First-principles data

Compound	System	Functional	Remark	Segregation energy referenced to an interstitial site in bulk IrAl (negative values favor segregation) [eV]
O interstitial at the Σ3 (111)[1-10] symmetric tilt grain boundary in CsCl-type IrAl	most stable interstitial site, solute coverage of 1 atom per 0.62 nm²	DFT-r2SCAN	not checked against measurements	-2.54